Calculated properties

Within r2SCAN, Mg on Ga's site next to Sc on Ga's site in wurtzite GaN (P63mc) (charge -1, Cs symmetry, local vibrational mode: the 2nd highest of 3, in a phonon gap) is found to have a polar angle θ of the displacement relative to c (defect Mg) of 78 degrees.

A carbon interstitial neighboring a carbon interstitial in 4H-SiC (No. 186) (4H polytype, charge 0, Cs symmetry, local vibrational mode: the 2nd highest of 7, shared by the defect's C and C) was studied in r2SCAN, where its vibration angle from the c-axis for one of the two defect C atoms equals 69 degrees.

Within r2SCAN, a phosphorus-for-silicon substitution neighboring a boron-for-silicon substitution in quartz (SiO<sub>2</sub>) (No. 154) (charge 0, C1 symmetry, local vibrational mode: the 2nd highest of 6) is found to have a polar angle θ of the displacement relative to c (defect B) of 66 degrees.